zirconium monosilicide (No. 63), Si self-interstitial / r2SCAN (remark: not checked against measurements; a lower path may exist) / migration volume ΔVm along [010] 5.8 Å3 / Vineyard attempt frequency along b 64 THz / unstable-mode frequency (magnitude) at the saddle point for diffusion along the b axis 1.8 THz
Zr₄Al₃ (No. 191), Al vacancy / r2SCAN (remark: not checked against measurements) / in-plane migration volume ΔVm (basal plane) 1.8 Å3 / in-plane attempt frequency ν* (Vineyard), basal plane 12 THz / absolute value of the imaginary vibrational frequency at the transition state for diffusion within the basal plane 5.0 THz
molybdenum (No. 229), single vacancy / r2SCAN (remark: not checked against measurements) / migration volume 0.2 Å3 / attempt frequency from Vineyard theory 16 THz / imaginary mode frequency at the transition state (absolute value) 1.6 THz
hafnium disilicide (No. 63), Hf vacancy / r2SCAN (remark: not checked against measurements; a lower path may exist) / migration volume ΔVm along [010] 16.7 Å3 / Vineyard attempt frequency along b 180 THz / unstable-mode frequency (magnitude) at the saddle point for diffusion along the b axis 2.2 THz
tantalum disilicide (No. 180), Si vacancy / r2SCAN (remark: not checked against measurements) / in-plane migration volume ΔVm (basal plane) 2.1 Å3 / in-plane attempt frequency ν* (Vineyard), basal plane 4.1 THz / absolute value of the imaginary vibrational frequency at the transition state for diffusion within the basal plane 2.1 THz
scandium monosilicide (No. 63), Si–vacancy pair on the Sc sublattice / r2SCAN (remark: not checked against measurements; its lowest form is 2 × Sc vacancy plus Si interstitial; a lower path may exist) / migration volume ΔVm along [010] 4.5 Å3 / Vineyard attempt frequency along b 27 THz / unstable-mode frequency (magnitude) at the saddle point for diffusion along the b axis 4.1 THz
rhodium silicide (No. 62), Si self-interstitial / r2SCAN (remark: not checked against measurements) / activation volume of migration along the c axis 1.3 Å3 / ν* (Vineyard), ∥ c 1.7 THz / unstable-mode frequency (magnitude) at the saddle point for diffusion along [001] 4.2 THz
titanium trialuminide (No. 139), Al vacancy, D0_22 structure / r2SCAN (remark: not checked against measurements) / in-plane migration volume ΔVm (basal plane) 0.6 Å3 / in-plane attempt frequency ν* (Vineyard), basal plane 20 THz / absolute value of the imaginary vibrational frequency at the transition state for diffusion within the basal plane 3.3 THz
vanadium disilicide (No. 180), Si vacancy / r2SCAN (remark: not checked against measurements) / in-plane migration volume ΔVm (basal plane) 2.1 Å3 / in-plane attempt frequency ν* (Vineyard), basal plane 5.1 THz / absolute value of the imaginary vibrational frequency at the transition state for diffusion within the basal plane 2.9 THz
Al3Li (Pm-3m), Al-Li divacancy / r2SCAN (remark: not checked against measurements; its lowest form is 2 × Li vacancy plus Li on Al's site) / migration volume -1.3 Å3 / attempt frequency from Vineyard theory 25 THz / imaginary mode frequency at the transition state (absolute value) 2.4 THz
Al3Ta (I4/mmm), Al vacancy, D022 structure / r2SCAN (remark: not checked against measurements) / activation volume of migration along the c axis 3.2 Å3 / ν* (Vineyard), ∥ c 8.2 THz / unstable-mode frequency (magnitude) at the saddle point for diffusion along [001] 4.7 THz
Cu₂Al₃ (No. 164), Al–vacancy pair on the Cu sublattice / r2SCAN (remark: not checked against measurements; a lower path may exist) / activation volume of migration along the c axis 1.9 Å3 / ν* (Vineyard), ∥ c 390 THz / unstable-mode frequency (magnitude) at the saddle point for diffusion along [001] 2.2 THz
copper dialuminide (No. 140), Al self-interstitial / r2SCAN (remark: not checked against measurements; its lowest form is Al on Cu's site plus Cu interstitial) / activation volume of migration along the c axis 4.2 Å3 / ν* (Vineyard), ∥ c 31 THz / unstable-mode frequency (magnitude) at the saddle point for diffusion along [001] 1.9 THz
Al₄Ca (No. 139), Ca self-interstitial / r2SCAN (remark: not checked against measurements; a lower path may exist) / activation volume of migration along the c axis 8.7 Å3 / ν* (Vineyard), ∥ c 7.9 THz / unstable-mode frequency (magnitude) at the saddle point for diffusion along [001] 1.5 THz
dinickel silicide (No. 62), Ni self-interstitial / r2SCAN (remark: not checked against measurements) / activation volume for migration along the a axis 1.2 Å3 / Vineyard attempt frequency along a 1.0 THz / magnitude of the imaginary frequency at the saddle point for migration along a 2.0 THz
calcium monosilicide (No. 63), Si vacancy / r2SCAN (remark: not checked against measurements; a lower path may exist; uses lower magnetic states in which it wasn't relaxed) / activation volume for migration along the a axis 20.2 Å3 / Vineyard attempt frequency along a 52 THz / magnitude of the imaginary frequency at the saddle point for migration along a 3.9 THz
Al₃Ni (No. 62), Al–vacancy pair on the Ni sublattice / r2SCAN (remark: not checked against measurements; a lower path may exist) / activation volume of migration along the c axis 7.8 Å3 / ν* (Vineyard), ∥ c 85 THz / unstable-mode frequency (magnitude) at the saddle point for diffusion along [001] 3.6 THz
IrSi (Pnma), Ir vacancy / r2SCAN (remark: not checked against measurements; the perfect crystal would probably distort at 0 K; a lower path may exist; the crystal distorts easily, so it may depend on the cell) / activation volume for migration along the a axis 2.0 Å3 / Vineyard attempt frequency along a 3.4 THz / magnitude of the imaginary frequency at the saddle point for migration along a 1.8 THz
nickel monosilicide (No. 62), Ni vacancy / r2SCAN (remark: not checked against measurements; a lower path may exist) / activation volume for migration along the a axis 3.4 Å3 / Vineyard attempt frequency along a 230 THz / magnitude of the imaginary frequency at the saddle point for migration along a 4.7 THz
Al8Mo3 (C2/m), Al-Mo divacancy, cell with β = 101° / r2SCAN (remark: not checked against measurements; a lower path may exist; uses lower magnetic states in which it wasn't relaxed) / activation volume of migration along the c axis 5.5 Å3 / ν* (Vineyard), ∥ c 28 THz / unstable-mode frequency (magnitude) at the saddle point for diffusion along [001] 3.2 THz
pentamolybdenum trisilicide (No. 140), Mo–vacancy pair on the Si sublattice / r2SCAN (remark: not checked against measurements) / activation volume of migration along the c axis 7.9 Å3 / ν* (Vineyard), ∥ c 2.3 THz / unstable-mode frequency (magnitude) at the saddle point for diffusion along [001] 6.9 THz
rhodium aluminide (No. 221), Al vacancy / r2SCAN (remark: not checked against measurements) / migration volume 6.8 Å3 / attempt frequency from Vineyard theory 2.9 THz / imaginary mode frequency at the transition state (absolute value) 6.2 THz
ZrAl (No. 63), Zr–vacancy pair on the Al sublattice / r2SCAN (remark: not checked against measurements; uses lower magnetic states in which it wasn't relaxed) / activation volume of migration along the c axis 3.2 Å3 / ν* (Vineyard), ∥ c 1.7 THz / unstable-mode frequency (magnitude) at the saddle point for diffusion along [001] 1.2 THz
zirconium disilicide (No. 63), paired Zr and Si vacancies / r2SCAN (remark: not checked against measurements; a lower path may exist) / activation volume for migration along the a axis 1.0 Å3 / Vineyard attempt frequency along a 57 THz / magnitude of the imaginary frequency at the saddle point for migration along a 3.1 THz